{"formula": "ScW", "sg": "P4/nmm, no. 129", "xc": "GGA-PBEsol", "DOS within ~0.2 eV of E_F [states/eV per atom]": 0.823, "average v_F [10⁵ m/s]": 3.282}